{"formula": "CuAu-ordered CuInS2", "sg": "P-4m2", "observed": "CuInS2 (roquesite, I-42d): hole mass = 1.3 m_e (Hall effect)", "xc": "r2SCAN+D3(BJ)-ATM", "hole mass (harmonic mean over directions) [m_e]": 0.235}
{"formula": "Cr₄MnMgSe₈", "sg": "F4̄3m", "xc": "HSE", "hole mass (harmonic mean over directions) [m_e]": 0.508, "largest spin moment on one atom [μB]": 4.512}
{"formula": "In₂HgTe₂Se₂", "sg": "P2", "xc": "AM05", "hole mass (harmonic mean over directions) [m_e]": 0.151, "energy of mixing from HgIn2Se4 and HgIn2Te4 in the P-42m structure [meV/atom]": 4.878}
{"formula": "SrKTlO2", "sg": "C2/m", "xc": "HLE16", "hole mass (harmonic mean over directions) [m_e]": 3.438}
{"formula": "CdZn2STe2", "sg": "I-4m2", "xc": "r²SCAN", "hole mass (harmonic mean over directions) [m_e]": 0.254}
{"formula": "MoZnO₄", "sg": "I4₁/a", "xc": "vdW-DF3-opt2", "hole mass (harmonic mean over directions) [m_e]": 3.393}
{"formula": "HgRb₂Se", "sg": "Fm3̄m", "xc": "WC", "hole mass (harmonic mean over directions) [m_e]": 0.798}
{"formula": "Zn4HgS5", "sg": "R3m", "xc": "mTASK", "hole mass (harmonic mean over directions) [m_e]": 0.658}